- Sm9Ga4 intermetallic (I4/m, #87): r2SCAN elastic constant C11 75.9 GPa, elastic constant C12 48.6 GPa, elastic constant C13 31.8 GPa, elastic constant C33 82.6 GPa, elastic constant C44 30.8 GPa, elastic constant C66 34.6 GPa
- ordered In0.5Ga0.5F2 (C2/c, #15): r2SCAN elastic constant C11 73.9 GPa, elastic constant C12 23.0 GPa, elastic constant C13 31.7 GPa, elastic constant C22 63.3 GPa, elastic constant C23 29.5 GPa, elastic constant C33 60.9 GPa
- ZnInVF6 (C2): r2SCAN+U elastic constant C46 -4.1 GPa
- calcium iron palladium germanide (CaFePdGe2) (I-4m2, #119): r2SCAN elastic constant C11 150 GPa, elastic constant C12 46.5 GPa, elastic constant C13 69.6 GPa, elastic constant C33 150 GPa, elastic constant C44 43.6 GPa, elastic constant C66 38.4 GPa
- zirconium platinum arsenide (Zr6PtAs2) (P-62m, #189): r2SCAN elastic constant C11 224 GPa, elastic constant C12 93.1 GPa, elastic constant C13 93.7 GPa, elastic constant C33 199 GPa, elastic constant C44 82.5 GPa
- Ba2ThMg2Bi4 intermetallic (C2/m, #12): r2SCAN+rVV10 elastic constant C46 3.1 GPa
- cesium molybdenum oxide (Cs2Mo7O22) (C2/c, #15): r2SCAN elastic constant C44 24.2 GPa, elastic constant C55 17.9 GPa, elastic constant C66 19.4 GPa, elastic constant C15 9.8 GPa, elastic constant C25 0.1 GPa, elastic constant C35 18.7 GPa
- magnesium niobium sulfide (MgNb3S6) (P6_322, #182): r2SCAN elastic constant C11 191 GPa, elastic constant C12 50.1 GPa, elastic constant C13 31.6 GPa, elastic constant C33 103 GPa, elastic constant C44 34.7 GPa
- TaWSeS3 (Pm, #6): r2SCAN+rVV10 elastic constant C46 3.8 GPa
- BaAuZn2Ga (I4mm): r2SCAN elastic constant C11 106 GPa, elastic constant C12 20.9 GPa, elastic constant C13 50.6 GPa, elastic constant C33 80.3 GPa, elastic constant C44 26.1 GPa, elastic constant C66 2.3 GPa
- scandium hafnium silicide (Sc2HfSi2) (P4/mbm, #127): r2SCAN elastic constant C11 242 GPa, elastic constant C12 52.3 GPa, elastic constant C13 73.1 GPa, elastic constant C33 124 GPa, elastic constant C44 90.4 GPa, elastic constant C66 63.7 GPa
- potassium indium phosphide (K3InP2) (Ibam, #72): r2SCAN+rVV10 elastic constant C11 27.1 GPa, elastic constant C12 15.3 GPa, elastic constant C13 9.7 GPa, elastic constant C22 39.0 GPa, elastic constant C23 19.0 GPa, elastic constant C33 41.8 GPa
- CsLi7(P2O7)2 (P-1, #2): r2SCAN elastic constant C11 109 GPa, elastic constant C12 31.9 GPa, elastic constant C13 30.3 GPa, elastic constant C22 110 GPa, elastic constant C23 36.6 GPa, elastic constant C33 103 GPa
- C15 NbCr2 (Fd-3m): r2SCAN elastic constant C11 311 GPa, elastic constant C12 210 GPa, elastic constant C44 73.9 GPa
- RhIrGe4 (C2/c): r2SCAN elastic constant C46 0.0 GPa
- silver iridium fluoride (Ag3IrF7) (Cm, #8): r2SCAN elastic constant C11 42.5 GPa, elastic constant C12 43.9 GPa, elastic constant C13 39.1 GPa, elastic constant C22 56.3 GPa, elastic constant C23 40.3 GPa, elastic constant C33 64.9 GPa
- calcium bismuth palladium oxide (Ca2BiPdO6) (P2_1/c, #14): r2SCAN elastic constant C11 209 GPa, elastic constant C12 127 GPa, elastic constant C13 90.2 GPa, elastic constant C22 249 GPa, elastic constant C23 96.0 GPa, elastic constant C33 231 GPa
- manganese cobalt indium nitride (Mn2CoInN) (P4/mmm, #123): r2SCAN elastic constant C11 217 GPa, elastic constant C12 80.3 GPa, elastic constant C13 83.1 GPa, elastic constant C33 201 GPa, elastic constant C44 71.7 GPa, elastic constant C66 74.9 GPa
- Y4CS3 (Cmmm, #65): r2SCAN elastic constant C44 56.8 GPa, elastic constant C55 101 GPa, elastic constant C66 52.4 GPa
- La8GaAl2 intermetallic (C2/m, #12): r2SCAN elastic constant C11 48.0 GPa, elastic constant C12 24.9 GPa, elastic constant C13 30.2 GPa, elastic constant C22 67.3 GPa, elastic constant C23 36.8 GPa, elastic constant C33 49.8 GPa
- NbIr3 (P63/mmc): r2SCAN elastic constant C11 622 GPa, elastic constant C12 200 GPa, elastic constant C13 181 GPa, elastic constant C33 681 GPa, elastic constant C44 172 GPa
- barium lanthanum gold oxide (Ba2LaAuO6) (Fm-3m, #225): r2SCAN elastic constant C11 262 GPa, elastic constant C12 64.6 GPa, elastic constant C44 36.9 GPa
- barium strontium platinum germanide (BaSrPtGe) (R3m, #160): r2SCAN+rVV10 elastic constant C11 63.5 GPa, elastic constant C12 27.5 GPa, elastic constant C13 6.9 GPa, elastic constant C33 26.4 GPa, elastic constant C44 2.8 GPa, elastic constant C14 0.8 GPa
- Mg4IrCu3 (P4/mmm): r2SCAN elastic constant C11 177 GPa, elastic constant C12 17.0 GPa, elastic constant C13 84.0 GPa, elastic constant C33 111 GPa, elastic constant C44 72.9 GPa, elastic constant C66 5.9 GPa